First-principles data

compound  space group  theory  remark  formation energy referenced to the I422 phases of SrIn₂S₄ and SrGa₂S₄ [meV atom⁻¹]
SrInGaS₄  I222, orthorhombic  r²SCAN+D3(BJ)  doubtful: it includes the strain energy of another functional's geometry  3.918
Sr₂InGa₃S₈  P222, orthorhombic  vdW-DF3-opt1  doubtful: it includes the strain energy of another functional's geometry  7.774